First-principles data

| Crystal | Case | Theory | Remark | Result |
|---|---|---|---|---|
| gas-phase reaction Lu(NMe2)3 → LuH(NMe2)2 + MeN=CH2 | - | CCSD(T)//PBE0-D3(BJ) | not checked against measurements; the saddle lies below the separated products | one-step activation enthalpy at 298 K 98.0 kJ mol⁻¹ |
| gas-phase reaction Sc(NEtMe)3 + H2O → Sc(NEtMe)2(OH) + HNEtMe | - | CCSD(T)//ωB97M-V | not checked against measurements; the saddle lies below the separated products; the reactants first form a complex; the barrier from the reactants' complex may be much higher | single-step enthalpy barrier at 298 K from separated reactants -90.2 kJ mol⁻¹ |
| gas-phase reaction VBr4 + H2O → VBr3(OH) + HBr | - | r2SCAN-D4//PBE0-D3(BJ) | not checked against measurements; the barrier from the reactants' complex may be much higher | single-step enthalpy barrier at 298 K from separated reactants 32.8 kJ mol⁻¹ |
| the gas-phase oxygen transfer MoO2Cl2 + CO → MoOCl2 + CO2 | - | PBE0-D3(BJ)//ωB97X-D3(BJ) | the same calculation in ωB97M-V missed its lab check on activation energies | TS enthalpy relative to isolated reactants (triplet surface, T = 298 K) 236.0 kJ mol⁻¹ |
| the gas-phase addition MoO2Cl2 + H2 → MoH(O)(OH)Cl2 | - | CCSD(T)//ωB97X-D3(BJ) | not checked against measurements; its basis overbinds saddles with such heavy atoms, so the barrier is probably too low | enthalpic barrier at 298 K from infinitely separated reactants along the singlet reaction path 180.7 kJ mol⁻¹ |
| gas-phase reaction CoCp2 + SiH(NH2)3 → CoHCp + Si(NH2)3(cyclo[CHCHCHCHCH]) | second reactant: a molecular model of a hydride on nitride; surface modeled: silicon nitride | r2SCAN-D4//ωB97X-D3(BJ) | not checked against measurements; the saddle lies below the separated products; another of the model's groups binds in the highest saddle, which may lie too low | activation enthalpy ΔH‡ at 298 K for the doublet pathway from isolated reactants 114.2 kJ mol⁻¹ |
| protonolysis reaction Ga(C2H5)3(g) + HI(g) → Ga(C2H5)2I(g) + C2H6(g) | - | r2SCAN-D4//ωB97X-D3(BJ) | the same calculation in ωB97M-V missed its lab check on activation energies | enthalpic barrier at 298 K from infinitely separated reactants along the singlet reaction path -13.7 kJ mol⁻¹ |
| the gas-phase reaction SiCl(CH3)3 + SiH3OSiOSiH3 → Si(CH3)3(SiCl(OSiH3)2) | second reactant: a molecular model of a twofold Si, which is a silylene; surface modeled: silica | ωB97M-V//ωB97X-D3(BJ) | not checked against measurements | enthalpic barrier at 298 K from infinitely separated reactants along the singlet reaction path 64.5 kJ mol⁻¹ |
| gas-phase reaction AlH2(OiPr) → AlH + iPrOH | - | ωB97M(2)//PBE0-D3(BJ) | not checked against measurements | one-step activation enthalpy at 298 K 299.4 kJ mol⁻¹ |
| gas-phase reaction AlCl2(NMe2) → AlHCl2 + MeN=CH2 | - | r2SCAN-D4//PBE0-D3(BJ) | not checked against measurements; the saddle lies below the separated products | one-step activation enthalpy at 298 K 148.6 kJ mol⁻¹ |
| the gas-phase protolysis NbF5 + HI → NbF4I + HF | - | PBE0-D3(BJ)//ωB97X-D3(BJ) | the same calculation in ωB97M-V missed its lab check on activation energies | enthalpic barrier at 298 K from infinitely separated reactants along the singlet reaction path 36.2 kJ mol⁻¹ |
| gas-phase reaction TiBr4 + NH3 → TiBr3(NH2) + HBr | - | ωB97M-V//PBE0-D3(BJ) | not checked against measurements; the barrier from the reactants' complex may be much higher | single-step enthalpy barrier at 298 K from separated reactants 80.0 kJ mol⁻¹; GTS − ΣG(separated reactants) at 298 K and 1 bar, one step 119 kJ mol⁻¹; GTS − ΣG(separated reactants) at 500 K and 1 bar, one step 146 kJ mol⁻¹; GTS − ΣG(separated reactants) at 700 K and 1 bar, one step 173 kJ mol⁻¹ |
| ligand-exchange reaction Si(CH3)3(N(CH3)2) + Si2H6 → SiH(CH3)2(N(CH3)2) + CH3SiH2SiH3 in the gas phase | - | PBE0-D3(BJ)//ωB97X-D3(BJ) | not checked against measurements | enthalpic barrier at 298 K from infinitely separated reactants along the singlet reaction path 257.1 kJ mol⁻¹ |
| gas-phase abstraction from TiCl4 by SiCl3 to form TiCl3 and SiCl4 | - | CCSD(T)//ωB97X-D3(BJ) | the same calculation in ωB97M-V missed its lab check on activation energies; its basis overbinds saddles with such heavy atoms, so the barrier is probably too low | activation enthalpy ΔH‡ at 298 K for the doublet pathway from isolated reactants 4.3 kJ mol⁻¹ |
| gas-phase reaction CuCp2 + H2O → CuCp(OH) + CpH | - | ωB97M-V//PBE0-D3(BJ) | not checked against measurements; the saddle lies below the separated products; the barrier from the reactants' complex may be much higher | single-step enthalpy barrier at 298 K from separated reactants 44.2 kJ mol⁻¹; GTS − ΣG(separated reactants) at 298 K and 1 bar, one step 91 kJ mol⁻¹; GTS − ΣG(separated reactants) at 500 K and 1 bar, one step 123 kJ mol⁻¹; GTS − ΣG(separated reactants) at 700 K and 1 bar, one step 154 kJ mol⁻¹ |
| gas-phase reaction Pb(NEtMe)2 → Pb(NHMe)(NEtMe) + C2H4 | - | PBE0-D3(BJ) | not checked against measurements | one-step activation enthalpy at 298 K 238.5 kJ mol⁻¹; one-step activation entropy at 298 K and 1 bar 0 J/(mol K) |
| protonolysis reaction RuOF4(g) + N2H4(g) → RuO(NH2NH)F3(g) + HF(g) | - | r2SCAN-D4//ωB97X-D3(BJ) | the same calculation in ωB97M-V missed its lab check on activation energies | enthalpic barrier at 298 K from infinitely separated reactants along the singlet reaction path -93.6 kJ mol⁻¹ |
| gas-phase reaction Si(CH3)3(OC(CH3)(CHC(CH3)(O))) → Hacac + Si(CH2)(CH3)2 | Hacac: acetylacetone (enol) | rev-vdW-DF2//PBE0-D3(BJ) | the same calculation in ωB97M-V missed its lab check on main-group barriers | ΔH‡(298 K), single step 270.3 kJ mol⁻¹ |
| the gas-phase silylation Rh(CH2CHCH2)3 + Si2H6 → Rh(CH2CHCH2)2(SiH3) + SiH3CH2CHCH2 | - | PBE0-D3(BJ)//ωB97X-D3(BJ) | not checked against measurements | enthalpic barrier at 298 K from infinitely separated reactants along the singlet reaction path 37.5 kJ mol⁻¹ |
| gas-phase reaction Si(CH3)3(NHSi(CH3)3) + SiF(OH)(OSiH3)2 → Si(CH3)3(OSiF(OSiH3)2) + Si(CH3)3(NH2) | second reactant: a molecular model of a silanol beside a fluoride; surface modeled: silica | r2SCAN-D4//ωB97X-D3(BJ) | not checked against measurements | enthalpic barrier at 298 K from infinitely separated reactants along the singlet reaction path 47.4 kJ mol⁻¹ |
| gas-phase reaction AlCl2(NHEt) → AlHCl2 + HN=CHMe | - | PBE0-D3(BJ) | not checked against measurements; the saddle lies below the separated products | one-step activation enthalpy at 298 K 135.8 kJ mol⁻¹; one-step activation entropy at 298 K and 1 bar -13 J/(mol K) |
| gas-phase reaction GaMe2(OiPr) + H2O → GaMe2(OH) + iPrOH | - | ωB97M-V//PBE0-D3(BJ) | not checked against measurements; the saddle lies below the separated products; the reactants first form a complex; the barrier from the reactants' complex may be much higher | single-step enthalpy barrier at 298 K from separated reactants -38.0 kJ mol⁻¹; GTS − ΣG(separated reactants) at 298 K and 1 bar, one step 11 kJ mol⁻¹; GTS − ΣG(separated reactants) at 500 K and 1 bar, one step 44 kJ mol⁻¹; GTS − ΣG(separated reactants) at 700 K and 1 bar, one step 76 kJ mol⁻¹ |
| gas-phase abstraction from HfCl4 by SiCl3 to form HfCl3 and SiCl4 | - | r2SCAN-D4//ωB97X-D3(BJ) | the same calculation in ωB97M-V missed its lab check on activation energies; the saddle lies below the separated products; strong spin-orbit coupling is left out | activation enthalpy ΔH‡ at 298 K for the doublet pathway from isolated reactants 27.6 kJ mol⁻¹ |
| gas-phase reaction CoCp(CO) + SiF(OH)(OSiH3)2 → CoH(OSiF(OSiH3)2)Cp(CO) | second reactant: a molecular model of a silanol beside a fluoride; surface modeled: silica | ωB97M-V//ωB97X-D3(BJ) | not checked against measurements | enthalpic barrier at 298 K from infinitely separated reactants along the singlet reaction path 82.9 kJ mol⁻¹ |